Calculated properties

crystal & space group & system & functional & remark & calculated band gap [eV] \\
\hline
W3MoGeSi7 & Cm & (001)-plane biaxial strain: +1.2% & PBEsol & - & 0.0 \\
WMoO6 & Pm & -2% biaxial strain in the (001) plane & PBE0@PBE & - & 3.3 \\
GeScInS4 & R3m & - & LDA & doubtful: the gap is so narrow that the bands may be crossed or inverted & 0.0 \\
Al3PAs2 & P3m1 & - & GW (G0W0@PBE) & - & 2.0 \\